Computed values

tetragonal CsCrF3 [I4/mcm] was studied in r2SCAN meta-GGA, where its E_form equals -2.88 eV atom⁻¹.
Within HSE06+D3, tetragonal yttrium oxide iodide [P4/nmm] is found to have an E_form of -2.99 eV atom⁻¹.
Li2Mn3Fe2O10 [Cm] was studied in r2SCAN+U, where its E_form equals -1.89 eV atom⁻¹.
monoclinic ordered Sn0.1Ge0.8Si0.1 [Cm] (NM calculation) was studied in r2SCAN meta-GGA, where its E_form equals 0.03 eV atom⁻¹.
Within r2SCAN meta-GGA, tetragonal Pm2Nb3O10 [I4/mmm] is found to have an E_form of -3.10 eV atom⁻¹.
C3H2N2S [P1] was studied in r2SCAN+D4, where its E_form equals 0.24 eV atom⁻¹.
Within r2SCAN+U, triclinic Na6Mn2Cl11 [P-1] is found to have an E_form of -1.81 eV atom⁻¹.
Within r2SCAN+rVV10, triclinic Ba2Sn3O7(OH)2 [P-1] is found to have an E_form of -2.07 eV atom⁻¹.
Within r2SCAN meta-GGA, tetragonal NdRe2Si2B [P4/mmm] is found to have an E_form of -0.53 eV atom⁻¹.
rhombohedral rubidium hexafluoroantimonate [R-3] was studied in HSE06 hybrid DFT, where its E_form equals -2.66 eV atom⁻¹.
Within r2SCAN meta-GGA, scheelite europium(III) vanadate is found to have an E_form of -2.97 eV atom⁻¹.
Within GGA-PBE, GdY2AuO4 [P4/mmm] is found to have an E_form of -2.86 eV atom⁻¹.